Simulation summary

a-HfO2 (6.7 OH/nm²), surface O atom (bonded to H and Hf, and to Mo of the adsorbate; accepting an H bond from O; 1.8 Å below the adsorbate-free surface's top heavy atom) beside the adsorbed product of the step O-H* + MoO2Cl2 → O-MoO2Cl* + HCl, 0.84 nm⁻² coverage / r2SCAN on r2SCAN+rVV10 geometries (remark: one small patch, and a learned potential made the glass; the product may have lower forms) / ground-state partial charge on O from Bader analysis -1.28 e / Bader charge of O with the core hole (hole charge included) -0.84 e
α-quartz SiO2 [P3221], C on Si's site, charge 0 / DFT (r2SCAN) / ⟨q_Bader⟩ over 4 O atoms at 1.4 Å from the defect centre -1.40 e / Bader charge of one Si atom 2.8 Å from the defect center 3.23 e / ⟨q_Bader⟩ over 3 Si atoms at 2.9 Å from the defect centre 3.23 e / ⟨q_Bader⟩ over 3 O atoms at 3.4 Å from the defect centre -1.62 e / Bader charge of one O atom 3.5 Å from the defect center -1.61 e / ⟨q_Bader⟩ over 3 O atoms at 3.7 Å from the defect centre -1.62 e
ordered Hf0.5Zr0.5O2 [Pc, No. 7], complex formed by a N atom occupying an O lattice site and a Mg atom occupying a Hf lattice site, polar orthorhombic phase, alternating Hf/Zr (001) layers, charge state +3, O site coordinated by 2 Hf (2.04–2.13 Å) and 1 Zr (2.17 Å) / DFT (r2SCAN) / Bader charge of one O atom 1.3 Å from the defect center -0.69 e / Bader charge of one O atom 1.5 Å from the defect center -0.72 e / Bader charge of one O atom 2.2 Å from the defect center -1.41 e / Bader charge of one O atom 2.5 Å from the defect center -1.35 e / Bader charge of one Hf atom 3.0 Å from the defect center 2.60 e / Bader charge of one Zr atom 3.1 Å from the defect center 2.64 e
a-InGaZnO4 (6.9 OH/nm²), surface O atom (bonded to Ga, and to In of the adsorbate; accepting an H bond from O; 0.5 Å below the adsorbate-free surface's top heavy atom) beside the adsorbed product of the step O-In(NMe2)2* + H2O → O-In(NMe2)(OH)* + HNMe2 (earlier: In(NMe2)3 monomer binds at O-H and loses NMe2 as HNMe2), 0.86 nm⁻² coverage / r2SCAN on r2SCAN+rVV10 geometries (remark: one small patch, and a learned potential made the glass; the surface is metastable, as it has a lower form; the product may have lower forms) / ground-state partial charge on O from Bader analysis -1.22 e / Bader charge of O with the core hole (hole charge included) -0.74 e
rhombohedral LaAlO3 [R-3c], vacancy of Al next to a vacancy of O, charge -1 / DFT (r2SCAN) / ⟨q_Bader⟩ over 4 O atoms at 2.2 Å from the defect centre -1.45 e / ⟨q_Bader⟩ over 2 La atoms at 2.8 Å from the defect centre 2.13 e / ⟨q_Bader⟩ over 2 La atoms at 2.9 Å from the defect centre 2.13 e / Bader charge of one O atom 3.0 Å from the defect center -1.45 e / Bader charge of one Al atom 3.0 Å from the defect center 2.48 e / ⟨q_Bader⟩ over 3 O atoms at 3.2 Å from the defect centre -1.57 e
amorphous Al2O3 with 7.2 OH per nm², O atom (bonded to C, and to Al of the surface) of intact adsorbed EtCOOH, coverage 0.90 per nm² / r2SCAN on r2SCAN+rVV10 geometries (remark: one small patch, and a learned potential made the glass; the surface is metastable, as it has a lower form) / ground-state partial charge on O from Bader analysis -1.33 e / Bader charge of O with the core hole (hole charge included) -0.76 e / screening electrons gained by the adsorbate with the core hole (Bader count, which overstates charge transfer) 0.12
clean Si(100)-p(2×2) with buckled dimers, O atom (bonded to C and Al, and to Si of the surface) of intact adsorbed AlMe2(OiPr), 0.85 nm⁻² coverage / r2SCAN on r2SCAN+rVV10 geometries (remark: at best metastable, as a reacted form is lower) / ground-state partial charge on O from Bader analysis -1.47 e / Bader charge of O with the core hole (hole charge included) -0.89 e / screening electrons gained by the adsorbate with the core hole (Bader count, which overstates charge transfer) 0.20
amorphous Si3N4 with 4.3 NH2 and 4.3 NH per nm², O atom (in C6O6W; bonded to C; 3.0 Å above the adsorbate-free surface's top heavy atom; one of 4 alike) of reacted W(CO)6 (inserted into a surface Si-N bond), coverage 0.86 per nm² / r2SCAN on r2SCAN+rVV10 geometries (remark: one small patch, and a learned potential made the glass; the surface is metastable, as it has a lower form; other products may be lower) / ground-state partial charge on O from Bader analysis -1.16 e / Bader charge of O with the core hole (hole charge included) -0.70 e / screening electrons gained by the adsorbate with the core hole (Bader count, which overstates charge transfer) 0.13 / spread of the O 1s initial-state shifts across like atoms (highest minus lowest) 0.06 eV
Mo(110) with half a monolayer of O adsorbed at three-fold hollows in a (2×1) pattern, surface O atom (bonded to 3 Mo, and to S of the adsorbate; 0.2 Å above the adsorbate-free surface's top heavy atom) beside reacted SF6 (split into F3S (on O) and 3 × F (on Mo)), 0.89 nm⁻² coverage / r2SCAN on r2SCAN+rVV10 geometries (remark: other products may be lower) / ground-state partial charge on O from Bader analysis -1.11 e / Bader charge of O with the core hole (hole charge included) -0.74 e
sinoite (N2OSi2), H at an interstitial site, charge -1, atom: O with 2 Si at 1.61 to 1.66 Å, 2.2 Å from the defect / DFT (r2SCAN) / ground-state q_Bader(O) -1.64 e / shift in the QTAIM atomic charge of O from its value in the defect-free crystal 0.00 e
amorphous HfO2 between TiN(001) electrodes with 5.2 more O per nm², O atom (bonded to 1 H at 0.97 Å, 1 Ti at 2.20 Å and 2 Hf at 2.33 to 2.35 Å; bonded to the added H; 2.1 Å into the amorphous HfO2 from the electrode's outer plane) at H on O's site (2.6 Å into the amorphous HfO2 from the electrode's outer plane) in a stack / DFT (r2SCAN) (remark: one small model of the interface; the stack has a lower, rebuilt form; atoms move off their sites) / Bader partial charge q of oxygen (ground state) -1.32 e / electron accumulation on the atom upon its core ionization, counted over bands within approx. 1 eV of the Fermi level 0.00
bare rutile TiO2(110), surface O atom (bonded to 2 Ti, and to Hf of the adsorbate; level with the adsorbate-free surface's top heavy atom; one of 2 alike) beside the adsorbed product of the step HfCl4 → HfCl3* + Cl*, coverage 0.87 per nm² / r2SCAN on r2SCAN+rVV10 geometries (remark: the product may have lower forms) / ground-state partial charge on O from Bader analysis -1.20 e / Bader charge of O with the core hole (hole charge included) -0.76 e
one additional O atom incorporated in an amorphous Ru37Ta37N26 matrix, in one cell, at the most stable site, with nearby atoms Ta 1.98, Ta 2.03, Ta 2.03, Ru 2.13 Å away / DFT (r2SCAN) (remark: a learned potential made the glass) / q_Bader(O) -1.24 e / approximate partial atomic volume of oxygen 8.1 Å³ / largest shift in a host atom's position (one nitrogen atom) 0.42 Å
bare CoSi2(111), ending in a Si-Co-Si trilayer, O atom (bonded to H and C, and to Si of the surface) of intact adsorbed EtOH, coverage 0.91 per nm² / r2SCAN on r2SCAN+rVV10 geometries / ground-state partial charge on O from Bader analysis -1.33 e / Bader charge of O with the core hole (hole charge included) -0.91 e / screening electrons gained by the adsorbate with the core hole (Bader count, which overstates charge transfer) 0.41
rutile O2Sn [P4_2/mnm, No. 136], Hg atom occupying a Sn lattice site, charge state -2 / DFT (r2SCAN) / ⟨q_Bader⟩ over 2 O atoms at 2.2 Å from the defect centre -1.22 e / ⟨q_Bader⟩ over 4 O atoms at 2.3 Å from the defect centre -1.26 e / ⟨q_Bader⟩ over 2 Sn atoms at 3.2 Å from the defect centre 2.58 e / ⟨q_Bader⟩ over 4 O atoms at 3.6 Å from the defect centre -1.29 e / ⟨q_Bader⟩ over 3 Sn atoms at 3.7 Å from the defect centre 2.57 e
clean TiN(100), O atom (bonded to C and Hf, and to Ti of the surface; one of 4 alike) of intact adsorbed Hf(OMe)4, 0.86 nm⁻² coverage / r2SCAN on r2SCAN+rVV10 geometries (remark: the hole is probably overscreened in this small cell) / Bader charge of O with the core hole (hole charge included) -0.76 e / screening electrons gained by the adsorbate with the core hole (Bader count, which overstates charge transfer) 0.61
pristine (-111) facet of m-ZrO2, surface O atom (bonded to H and 2 Zr; 0.1 Å above the adsorbate-free surface's top heavy atom) beside reacted HCl (split into Cl (on Zr) and H (on O)), 0.75 nm⁻² coverage / r2SCAN on r2SCAN+rVV10 geometries (remark: other products may be lower) / ground-state partial charge on O from Bader analysis -1.31 e / Bader charge of O with the core hole (hole charge included) -0.84 e
c-In2O3, Na atom occupying an In lattice site, charge state -2, at the In site with 6 O neighbors at 2.18 Å / DFT (r2SCAN) / ⟨q_Bader⟩ over 6 O atoms at 2.3 Å from the defect centre -1.29 e / ⟨q_Bader⟩ over 6 In atoms at 3.3 Å from the defect centre 1.93 e / ⟨q_Bader⟩ over 3 In atoms at 3.8 Å from the defect centre 1.92 e
TiN(001)/a-Al2O3/TiN(001) MIM structure with 5.2 added oxygen atoms per nm², O atom (bonded to 1 Ti at 1.79 Å and 2 Al at 1.93 to 1.97 Å; 3.0 Å from the defect's centre; 1.9 Å into the amorphous Al2O3 from the electrode's outer plane) at O on N's site (in the electrode's outer plane) in a stack / DFT (r2SCAN) (remark: one small model of the interface; the stack has a lower, rebuilt form) / Bader partial charge q of oxygen (ground state) -1.39 e / electron accumulation on the atom upon its core ionization, counted over bands within approx. 1 eV of the Fermi level 0.00
cubic O3Y2, complex formed by interstitial O and H at an interstitial site, charge state +1 / DFT (r2SCAN) / Bader charge of one O atom 4.0 Å from the defect center -1.47 e / Bader charge of one O atom 4.2 Å from the defect center -1.45 e / Bader charge of one O atom 4.3 Å from the defect center -1.45 e / Bader charge of one O atom 4.5 Å from the defect center -1.46 e / ⟨q_Bader⟩ over 2 O atoms at 4.6 Å from the defect centre -1.46 e